{"compound": "HfO2 (Pca2₁)", "system": "(011) layer biaxially strained by -1%", "method": "DFT-r2SCAN", "remark": "not checked against measurements", "a-axis lattice constant [Å]": 5.194, "unit-cell dimension along the b axis [Å]": 5.030, "unit-cell edge c [Å]": 5.052}
{"compound": "HfO2 (polar orthorhombic Pca2₁) doped with Sc on 12.5% of the cation sublattice and charge-balanced by vacancies on 3.12% of O sites", "system": "(111) epitaxial film, -2% biaxial strain, alloy modeled by one Hf28Sc4O62 SQS", "method": "DFT-r2SCAN", "remark": "not checked against measurements", "a-axis lattice constant [Å]": 5.171, "unit-cell dimension along the b axis [Å]": 5.013, "unit-cell edge c [Å]": 5.056}
{"compound": "wurtzite ZnO with 8.33% Mn on the cation sublattice", "system": "zero pressure, one Zn44Mn4O48 SQS", "method": "DFT-r2SCAN", "remark": "not checked against measurements", "a-axis lattice constant [Å]": 3.246, "unit-cell edge c [Å]": 5.227}
{"compound": "ZrO2 (polar orthorhombic Pca2₁) doped with Ba on 3.12% of the cation sublattice and charge-balanced by vacancies on 1.56% of O sites", "system": "(001) epitaxial film, -3% biaxial strain, alloy modeled by one Zr31BaO63 SQS", "method": "DFT-PBEsol", "remark": "not checked against measurements", "a-axis lattice constant [Å]": 5.118, "unit-cell dimension along the b axis [Å]": 4.901, "unit-cell edge c [Å]": 5.207}
{"compound": "PtAl2", "space_group": "Fm-3m", "system": "fluorite-type structure", "method": "DFT-r2SCAN", "cell parameter a [Å]": 5.899, "experiment": "a = 5.922 Å (cubic)"}
{"compound": "Ca2Pd3Sb4", "space_group": "No. 139", "method": "DFT-r2SCAN", "cell parameter a [Å]": 4.495, "unit-cell edge length c [Å]": 41.898}
{"compound": "polar orthorhombic (Pca21) HfO2 with Te on 12.5% of the cation sites", "system": "zero pressure, one Hf28Te4O64 SQS", "method": "DFT (LDA)", "remark": "not checked against measurements", "a-axis lattice constant [Å]": 5.234, "unit-cell dimension along the b axis [Å]": 5.012, "unit-cell edge c [Å]": 5.015}
{"compound": "polar orthorhombic (Pca21) Hf0.5Zr0.5O2", "system": "(001) film at +3% biaxial strain, one quasi-random Hf16Zr16O64 cell", "method": "DFT (LDA)", "remark": "not checked against measurements", "a-axis lattice constant [Å]": 5.354, "unit-cell dimension along the b axis [Å]": 5.147, "unit-cell edge c [Å]": 4.920}